r2SCAN+rVV10 gives Ca8Sb5Te (space group I-4, tetragonal) a calculated band gap including spin-orbit coupling of 0.00 eV.
r²SCAN predicts that Ce5PuN6 (space group C2/m, monoclinic) has a calculated band gap including spin-orbit coupling of 0.00 eV.
r²SCAN gives Ti6PtGa5 (space group Immm, orthorhombic) a calculated band gap including spin-orbit coupling of 0.00 eV.
r2SCAN+rVV10 predicts that La4CoBiSb (space group Cmcm, orthorhombic) has a calculated band gap including spin-orbit coupling of 0.00 eV.
r²SCAN predicts that Y2ScAuN (space group P4/mmm) has a calculated band gap including spin-orbit coupling of 0.00 eV.
r2SCAN+rVV10 gives Ba10Sb4O3 (space group I4/mmm, tetragonal) a calculated band gap including spin-orbit coupling of 0.00 eV.
HSE gives IrO3 (space group R-3c, rhombohedral) a calculated band gap including spin-orbit coupling of 0.00 eV.
r²SCAN gives FePt5Bi (space group P4/mmm, tetragonal) a calculated band gap including spin-orbit coupling of 0.00 eV.
r²SCAN gives La3Mg3IrPd2 (space group P-62m, hexagonal) a calculated band gap including spin-orbit coupling of 0.00 eV.
r²SCAN predicts that Hf3Co2Pd2As4 (space group Pm, monoclinic) has a calculated band gap including spin-orbit coupling of 0.00 eV.
r²SCAN predicts that Ti2MoSb (space group P4/mmm, tetragonal) has a calculated band gap including spin-orbit coupling of 0.00 eV.
HSE predicts that HfTi2Ni2Pd2As4 (space group Pm, monoclinic) has a calculated band gap including spin-orbit coupling of 0.00 eV.
r²SCAN gives TaFeCoSn (space group F-43m, cubic) a calculated band gap including spin-orbit coupling of 0.00 eV.
HSE gives SnSiP (space group Cmcm) a calculated band gap including spin-orbit coupling of 0.00 eV.
r²SCAN gives Pd6Cu5Te (space group Immm, orthorhombic) a calculated band gap including spin-orbit coupling of 0.00 eV.
r²SCAN predicts that La2AuO4 (space group I4/mmm, tetragonal) has a calculated band gap including spin-orbit coupling of 0.00 eV.
r2SCAN+rVV10 gives SnTeSe (space group Pnma, orthorhombic) a calculated band gap including spin-orbit coupling of 0.00 eV.
r²SCAN gives Y2ZnSn (space group P21/m) a calculated band gap including spin-orbit coupling of 0.00 eV.
HSE predicts that Ca2SbAs2 (space group P4/mbm) has a calculated band gap including spin-orbit coupling of 0.00 eV.
HSE predicts that BaTaS3 (space group P6_3/mmc, hexagonal) has a calculated band gap including spin-orbit coupling of 0.00 eV.
r²SCAN predicts that Hf2ZnIn (space group P4/mmm) has a calculated band gap including spin-orbit coupling of 0.00 eV.
r²SCAN predicts that La2AuGa (space group Amm2, orthorhombic) has a calculated band gap including spin-orbit coupling of 0.00 eV.
r²SCAN predicts that MgIr2Zn3Ge2 (space group P3m1, trigonal) has a calculated band gap including spin-orbit coupling of 0.00 eV.
HSE predicts that BiScS2 (space group P3m1) has a calculated band gap including spin-orbit coupling of 0.00 eV.